formula & space group & system & functional & remark & result \\
\hline
Ti$_{3}$Rh$_{2}$Pt$_{2}$ & #12 & Al-on-Pt substitution ($\mathrm{Al_{Pt}}$), site fraction 1/8 & BEEF-vdW & - & density of states within about 0.4 eV of the Fermi energy 0.916 states/eV per atom \\
Ta$_{3}$CN$_{2}$ & #187 & - & vdW-DF3-opt2 & - & density of states within about 0.4 eV of the Fermi energy 0.380 states/eV per atom \\
La$_{6}$RuPt$_{2}$Pd & #146 & neutral H interstitial defect ($\mathrm{H_{i}}$), simulation box of 30 atoms & DFT (r2SCAN) & - & density of states within about 0.4 eV of the Fermi energy 0.771 states/eV per atom \\
YRhAu$_{2}$ & #123 & Hf-on-Y substitution ($\mathrm{Hf_{Y}}$), site fraction 1/8 & DFT (r2SCAN) & - & density of states within about 0.4 eV of the Fermi energy 0.216 states/eV per atom \\
Hf$_{3}$CSb & #63 & - & DFT (r2SCAN) & - & density of states within about 0.4 eV of the Fermi energy 0.388 states/eV per atom \\
HfFeP & #62 & C-on-P substitution ($\mathrm{C_{P}}$), site fraction 1/8 & TM & - & density of states within about 0.4 eV of the Fermi energy 0.668 states/eV per atom \\
CsHfTe2 & R3m & - & DFT (PBEsol) & - & density of states within about 0.4 eV of the Fermi energy 0.454 states/eV per atom \\
Sr$_{2}$Zn$_{3}$Ga$_{5}$ & #115 & neutral Zn vacancy ($\mathrm{V_{Zn}}$) (4-fold site), simulation box of 30 atoms & r²SCAN+D3(BJ)-ATM & - & density of states within about 0.4 eV of the Fermi energy 0.321 states/eV per atom \\
D022 titanium trialuminide & - & Sc-on-Al substitution ($\mathrm{Sc_{Al}}$) (site 1 of 2), site fraction 1/27 & OFR2 & - & density of states within about 0.4 eV of the Fermi energy 0.502 states/eV per atom \\
Pt2In3 & P-3m1 & Tl substituting for In (11-fold site), 1 in 18 & hybrid DFT (HSE06) & - & density of states within about 0.4 eV of the Fermi energy 0.213 states/eV per atom \\
Ta2RhC & R-3m & - & mBEEF & - & density of states within about 0.4 eV of the Fermi energy 0.532 states/eV per atom \\
BaMgIn$_{2}$Ga$_{2}$ & #164 & - & SOGGA11 & - & density of states within about 0.4 eV of the Fermi energy 0.505 states/eV per atom; energy of mixing ΔE$_{mix}$ (reference states: BaMgGa$_{4}$ and BaMgIn$_{4}$, both in space group P6/mmm) 18.27 meV atom⁻¹ \\
La5B2N4O2 & P-1 & neutral La vacancy (6-fold site), 26-atom cell & DFT-LDA & - & density of states within about 0.4 eV of the Fermi energy 0.169 states/eV per atom \\
AlB2-type zirconium boride & - & Ru-on-Zr substitution ($\mathrm{Ru_{Zr}}$), site fraction 1/8 & DFT (r2SCAN) & - & density of states within about 0.4 eV of the Fermi energy 0.227 states/eV per atom \\
Ti2Ag & P2/m & - & DFT (PBEsol) & - & density of states within about 0.4 eV of the Fermi energy 1.529 states/eV per atom; spin polarization near E$_{F}$ 3.77 %; highest spin moment of any atom 0.331 Bohr magnetons \\
ZrAuGe$_{2}$ & #129 & - & AM05 & - & density of states within about 0.4 eV of the Fermi energy 0.454 states/eV per atom \\
Ti2Cr2C3N & R-3m & - & rev-vdW-DF2 & - & density of states within about 0.4 eV of the Fermi energy 0.564 states/eV per atom \\
Ba$_{2}$Mg$_{4}$InGa$_{3}$ & #115 & Zn-on-In substitution ($\mathrm{Zn_{In}}$), site fraction 1/4 & optB88-vdW & - & density of states within about 0.4 eV of the Fermi energy 0.649 states/eV per atom \\
BaPd2Al5 & Immm & neutral H interstitial, 32-atom cell & hybrid DFT (HSE06) & - & density of states within about 0.4 eV of the Fermi energy 0.259 states/eV per atom \\
Y2Cr2CSi2 & C2/m & neutral Cr-on-Y antisite, 28-atom cell & DFT (r2SCAN) & doubtful: the cells may be in different spin or electronic states, so their differences needn't come from the stated change & density of states within about 0.4 eV of the Fermi energy 0.441 states/eV per atom \\
V4AlS8 & F-43m & - & DFT (r2SCAN) & - & density of states within about 0.4 eV of the Fermi energy 0.652 states/eV per atom \\
Ni$_{3}$Sn$_{4}$ & #2 & - & DFT (r2SCAN) & - & density of states within about 0.4 eV of the Fermi energy 0.414 states/eV per atom \\
RuCoNi & I4mm & Zn substituting for Ni, 1 in 9 & DFT (PBEsol) & - & density of states within about 0.4 eV of the Fermi energy 1.425 states/eV per atom; spin polarization near E$_{F}$ -7.80 %; net spin magnetization integrated over the cell 9.931 Bohr magnetons; highest spin moment of any atom 0.841 Bohr magnetons \\
La$_{10}$Sn$_{4}$O$_{3}$ & #139 & - & TM & - & density of states within about 0.4 eV of the Fermi energy 0.874 states/eV per atom \\